Task: estimate the LAK on r2SCAN geometries result for an In atom (bonded to 7 O; to 6 O without the defect; 3.64 Å from the defect) at an O vacancy holding one H (charge +1; as H on metal; the missing O was bonded to 2 Ga and 1 Zn; nearest metals Ga at 1.7 Å, Zn at 1.8 Å, Ga at 2.1 Å, Zn at 3.6 Å and In at 3.6 Å) in amorphous InGaZnO4 (cooled at 3 K/ps) (remark: such values missed their lab check, which had only other elements; a learned potential made the glass; includes a lasting rearrangement of the glass).
Answer: quadrupole coupling C_Q of ¹¹⁵In -78 MHz